[r2SCAN meta-GGA] a-In-Zn-O (cation ratio In:Zn = 1:3), Zn atom (neighbours O at 1.84, 1.89 and 1.97 Å; nearest metal Zn at 2.80 Å; 2.35 Å from the defect) at an O vacancy (charge +2; the missing O was bonded to 2 In and 1 Zn; nearest metals In at 2.3 Å, Zn at 2.3 Å, In at 2.7 Å, Zn at 2.8 Å and Zn at 2.9 Å) (remark: not checked against measurements; a learned potential made the glass; without the cell's charged background, about 0.2 eV higher per unit of positive charge; with the core hole its sign may differ): Zn 1s binding energy shift in the initial-state approximation, relative to the Zn mean in the pristine film = 0.83 eV, initial-state chemical shift of the Zn 1s XPS binding energy from the same atom's defect-free value = 1.26 eV
[harmonic transition-state theory on rev-vdW-DF2] Si2H6* dissociation to 2 SiH3* on Mo(110) pre-covered with 10.7 O atoms/nm², in-plane cell area 1.12 nm² (remark: this method missed its lab check on clean surfaces' barriers; the layer rearranges into a higher form than its reference, and a lower one may exist; an adsorbed state may be short-lived; the layer has a lower arrangement that the search missed): log10 of the site-normalized backward rate constant in s⁻¹ at unit coverages, 300 °C = -7.1
[scalar-relativistic r2SCAN] neutral Sc atom interacting with a neutral Y atom in vacuum, lowest state found, V(r)/(Z_1Z_2e²/4πε_0r) (remark: not checked against measurements): interatomic screening function at 1.2 Å separation = 0.00563, interatomic screening function at 1.3 Å separation = 0.00402, interatomic screening function at 1.4 Å separation = 0.00283, interatomic screening function at 1.5 Å separation = 0.00195, interatomic screening function at 1.6 Å separation = 0.00131, interatomic screening function at 1.8 Å separation = 0.000511
[ωB97M-V/SMD//B3LYP-D4] aqueous cleavage of the Si-N bond of Si(NH2)2F-NHSiH3 (a cluster model of silicon nitride) by water (helped by NH4⁺), associative pathway, 3 additional explicit waters, etchant concentration 1 mol/L (remark: this method missed its lab check): relative free energy ΔG of the adduct intermediate Int6 at 25 °C with the separated reactants taken as zero = -45.3 kJ mol⁻¹, Gibbs energy of the seventh transition state relative to the separated reactants (Si-N breaks, 25 °C) = -26.8 kJ/mol, relative free energy of the product complex (PC) at 25 °C, with the sum of the isolated reactants set to zero = -64.3 kJ mol⁻¹
[r2SCAN+rVV10 with spin–orbit coupling] substitutional Ge at the B site with an adjacent H adatom in a freestanding h-BN monolayer (remark: such values missed their lab check): E(+1/0) - E_VBM = -0.95 eV, charge-state transition energy E(+1/0) on the absolute vacuum scale = -6.99 eV, E(0/−1) - E_VBM = 5.13 eV, charge-state transition energy E(0/-1) on the absolute vacuum scale = -0.91 eV
[PBEsol + Boltzmann transport with a constant mean free path] STi (P-6m2), structure optimized with r2SCAN (remark: the same calculation in r2SCAN missed its lab check): Hall carrier concentration nH at 295 K (from the magnitude of the mean RH) = 0.237 ×10²² cm⁻³, μ_Hall/ℓ (T = 295 K, MFP ℓ in nm) = 3.21 cm2/V·s
[r2SCAN+rVV10] F-terminated Si(100)-(2×1), one F per dimer atom, etch step (*Ge)SiF3 + F(g) → *Ge• + SiF4(g) (F• breaking the last Si-Ge back bond, from the Si side; once the site has reacted with 2 F2; Ge in place of three of the site's Si neighbours), surface area of 1.18 nm² per cell (remark: this method missed its lab check on barriers; no saddle was found; semilocal DFT tends to lower or remove radicals' barriers): activation barrier from the start of the path = 0.00 eV, largest cumulative energy rise from any state to a later one on the reaction and desorption pathway = 0.53 eV
[r2SCAN+rVV10] α-cristobalite SiO2(101) with 4.9 single Si-OH groups per nm², reaction O-HfI3* + H2O → O-HfI2(OH)* + HI (co-reactant's ligand exchange; following O-H* + HfI4 → O-HfI3* + HI; the grafted Hf is bonded to one O and one OH of the surface), A = 1.63 nm² per surface cell (remark: not checked against measurements): adsorption energy before reaction (negative if bound) = -1.16 eV, E(separated products) − E(separated reactants) = 0.06 eV, E_rxn with the gaseous product still adsorbed, relative to the separated reactants = -0.33 eV, desorption energy of the gaseous product = 0.39 eV
[scalar-relativistic LDA] neutral P atom interacting with a neutral Pt atom in vacuum, lowest-lying state found, classical elastic scattering, repulsive part of the interaction, vs. relative kinetic energy (remark: not checked against measurements): σm at 100 eV = 3.89 Å², σm at 300 eV = 2.51 Å², σm at 1000 eV = 1.35 Å², σm at 3000 eV = 0.687 Å²
[LAK on r2SCAN geometries] amorphous In-Ga-Zn oxide (In:Ga:Zn = 4:1:1), Zn atom (neighbours O at 1.88, 1.90 and 2.05 Å; nearest metal In at 2.90 Å; 1.92 Å from the defect) at an O vacancy holding one H (charge 0; as H on metal; the missing O was bonded to 2 In, 1 Ga and 1 Zn; nearest metals Zn at 1.9 Å, In at 1.9 Å, Zn at 2.7 Å, In at 2.7 Å and In at 3.5 Å) (remark: a learned potential made the glass; it may ionize in a larger cell; this form is never the stable one in HSE06): local s spin magnetization inside the PAW sphere = 0.050 electrons, p component of the local spin magnetization in the PAW sphere = 0.055 electrons, on-site d spin population (PAW sphere) = 0.007 electrons
[HSE06 on r2SCAN geometries] a-Ga2O3, O atom (bonded to 3 Ga; 3.41 Å from the defect) at interstitial H (charge -1; as H on metal; nearest metals Ga at 1.6 Å, Ga at 2.2 Å, Ga at 2.5 Å, Ga at 2.6 Å and Ga at 3.2 Å) (remark: such values missed their lab check; a learned potential made the glass; usually not the lowest form at this charge; includes a lasting rearrangement of the glass): ¹⁷O C_Q = 5.84 MHz
[r2SCAN+rVV10] substitutional V on the Mo site next to a vacancy of S in a freestanding 2H-MoS2 monolayer (remark: a lower bound, as the guest's own compounds aren't counted; not checked against measurements): formation energy of the neutral defect, Mo-rich, relative to body-centred cubic V = 1.48 eV, formation energy of the neutral defect, S-rich, relative to body-centred cubic V = 0.09 eV
[rev-vdW-DF2] reaction AlCl3* + CuCl* → AlCl4* + Cu* on the Al-terminated θ-CuAl2(001) surface (remark: the surface itself rearranges): Cu-Cl bond length in the transition state (breaking bond) = 2.37 Å, Al–Cl distance in the transition state, forming bond = 3.08 Å, magnitude of the TS imaginary frequency with the slab atoms held fixed = 38 cm⁻¹, net Bader charge of the adsorbate at the transition state = -2.83 e, ZPVE correction to the forward barrier height = -0.01 eV
[optB88-vdW//rev-vdW-DF2] the reaction NH* + O* → OH* + N* on Si-terminated Mo3Si(110) (remark: not checked against measurements): reaction energy at infinite separation of the adsorbed species = 0.72 eV
[rev-vdW-DF2] H-MoSTe/WSe2 heterobilayer with AbA CaC stacking (top layer Te-Mo-S from the bottom up), stacking listed bottom to top, anions in uppercase, layers strained to a common in-plane lattice constant (remark: not checked against measurements; sensitive to the choice of valence shells): total energy minus that of the AbA BcB stacking sequence = -6.61 meV per unit cell, interlayer spacing d (between the facing atomic planes) = 3.362 Å
[r2SCAN with semicore states] amorphous InGaZnO_x (In/Ga/Zn molar ratio 2/1/1), O atom (bonded to 1 In, 1 Ga and 1 Zn at 1.84 to 2.12 Å) (the higher in coupling of 2 such), pristine structure from quench run 5 (remark: such values missed their lab check; a learned potential made the glass): ¹⁷O C_Q = 5.68 MHz
[r2SCAN meta-GGA] amorphous In-Ga-Zn oxide (In:Ga:Zn = 1:2:1), O atom (bonded to 1 In, 1 Ga and 1 Zn; 2.98 Å from the defect) at an O vacancy (charge +2; the missing O was bonded to 2 Ga and 1 Zn; nearest metals Zn at 2.2 Å, Ga at 2.3 Å, Ga at 2.6 Å, Zn at 3.3 Å and Zn at 3.5 Å) (remark: not checked against measurements; a learned potential made the glass; without the cell's charged background, about 0.2 eV higher per unit of positive charge; with the core hole its sign may differ): O 1s binding energy shift in the initial-state approximation, relative to the O mean in the pristine film = -0.34 eV, initial-state chemical shift of the O 1s XPS binding energy from the same atom's defect-free value = 0.20 eV
[optB88-vdW//rev-vdW-DF2] cleavage of hydrogen from surface-bound SiH2OH, with SiHOH and H both staying adsorbed, on tetragonal MoSi2(112) terminated by silicon (remark: the same calculation in rev-vdW-DF2 missed its lab check; the barrier may be too low, as DFT didn't follow the whole path): Ea from the adsorbed reactant = 0.70 eV
[vdW-DF2] NH adsorbed on Ru(0001), with a quarter layer of O in hcp hollows (2×2), coverage 0.99 per nm², intact (remark: not checked against measurements): E_ads (negative for stable adsorption) = -4.07 eV
[ωB97M-V/SMD//B3LYP-D4 with 12 explicit outer waters and a learned potential's vibrations] the aqueous conversion of [CaF(H2O)7]⁺ (square antiprismatic, singlet) to [CaF(H2O)6]⁺ (capped trigonal prismatic, singlet), balanced by liquid water (remark: not checked against measurements; unsure by about 10 kJ/mol): standard Gibbs free energy change at 25 °C = 0.0 kJ mol⁻¹
[ωB97X-D3(BJ)] gaseous MoCl3(NCMe), name: (acetonitrile)trichloromolybdenum: shortest center-to-ligand Mo-Cl distance = 2.276 Å, center-to-ligand d_max(Mo–Cl) = 2.286 Å, Mo–N interatomic distance = 2.184 Å, smallest Cl–Mo–Cl valence angle = 104 deg, θ_max(Cl–Mo–Cl) = 123 deg, minimum bond angle θ(Cl–Mo–N) = 86 deg
[r2SCAN ΔSCF] amorphous SiO2 sandwiched between TiN(001) electrodes with 1.7 additional O atoms/nm², Ti atom (bonded to 5 N at 1.98 to 2.17 Å; in the electrode's outer plane) in a stack (remark: atoms' shifts narrowly missed their lab check; one small model of the interface): Ti 2p3/2 CEBE (zero at EF, scale calibrated to one measured line) = 455.28 eV, Ti 2p core-level shift relative to the mean binding energy inside the electrode = 0.19 eV
[ωB97M-V//ωB97X-D3(BJ)] gaseous ZrBr, name: zirconium monobromide (remark: a ground state's spin is unsure): energy of the optimised cation relative to the vertically ionised molecule = -0.11 eV, E(anion//anion) − E(anion//neutral) = -0.06 eV
[ωB97M-V/SMD//B3LYP-D4] first intermediate in the aqueous cleavage of the Si-C bond of SiF3-CH3 (a cluster model of a low-k organosilicate) by HF2⁻, 2 further explicit waters, etchant at 1 mol/L, associative path; at this point: adduct: Wiberg bond index of the Si–C bond to the leaving group = 0.78, net atomic charge of the silicon centre from intrinsic atomic orbitals = 1.96 e, IAO atomic charge on the departing C atom = -0.95 e
[ωB97M-V/SMD//B3LYP-D4] first intermediate in the aqueous cleavage of the Ge-O bond of Ge(OH)3-OSiH3 (a cluster model of SiGe's oxide) by HF, 3 further explicit waters, etchant at 1 mol/L, associative path; at this point: adduct: Wiberg bond index of the Ge–O bond to the leaving group = 0.54, net atomic charge of the germanium centre from intrinsic atomic orbitals = 1.76 e, IAO atomic charge on the departing O atom = -0.97 e, Wiberg bond index of the newly formed Ge–F bond = 0.47
[ωB97M-V//ωB97X-D3(BJ)] gas-phase dissociative ionization e⁻ + Ir(acac)(C4H6) → Ir(acac)⁺ + 1,3-C4H6 + 2 e⁻, acac: acetylacetonato, ligand: butadiene (remark: not checked against measurements; includes a large, rough spin-orbit shift): thermodynamic threshold (T = 0 K) = 10.84 eV
[RPBE] Ge, C in an interstitial position (C_i), at the measured lattice, charge +1, C2v symmetry, local vibrational mode: the highest of 2, mainly a stretch of Ge-C: harmonic wavenumber for a supercell of 64 lattice sites with single-k-point sampling = 721 cm⁻¹
[rev-vdW-DF2] surface-bound CH2NH2 on aluminum-terminated RuAl(100): net charge of the adsorbed species by Bader analysis = -0.86 e, work function change upon adsorption at one adsorbate per 1.07 nm² = -0.36 eV, ω_max of the adsorbate (harmonic) = 3387 cm⁻¹
[r2SCAN+rVV10] one Na atom on free-standing pristine monolayer 1T-PtSe2 (remark: not checked against measurements): Eb for penetration through the sheet, from the landing site = 4.14 eV
[B3LYP-D4/C-PCM with 12 explicit outer waters] [NbF4(OH)(H2O)] dissolved in water, octahedrally coordinated, singlet spin state (remark: a species often fell apart among outer waters): average Nb–F bond length = 1.933 Å, average Nb–OH bond length = 1.809 Å, mean niobium–oxygen distance for inner-sphere water ligands = 2.199 Å, number of hydrogen bonds accepted from the solute by outer-shell water molecules = 3, number of HOH···solute hydrogen bonds from the outer waters = 3
[r2SCAN meta-GGA] carbon at the coincidence-lattice interface of copper (111) with the nitrogen-terminated (111) face of TiN, solute on an Cu site 3.9 Å from the interface, one per 0.66 nm², 4:3 cell match, 30° rotation, TiN strain -2.4% and -2.4% (remark: not checked against measurements; an idealized interface, with no sites tried inside the TiN; the solute relaxes over 1 Å off that site): ΔE_seg from a bulk Cu interstitial site (negative = attractive) = 0.14 eV
[optB88-vdW//rev-vdW-DF2] surface-bound CH3C(CH)NCHC on silicon-terminated CoSi2(111) (remark: the same calculation in rev-vdW-DF2 missed its lab check): formation energy w.r.t. CH4(g) + NH3(g) + H2(g) = 5.74 eV